We ran PBEsol on the C-polar (111) surface of zinc-blende SiC at −2.3% applied strain with CN at two-thirds of the sites and phosphorus at the rest (remark: counted from the hydrogen-terminated face) and found that its induced surface stress is -4.98 N/m.
When +0.7%-strained Ge(111) with a mixed 2:1 Cl/As termination is calculated with VASP (PBE) (remark: counted from the hydrogen-terminated face), the induced surface stress is 0.757 N/m.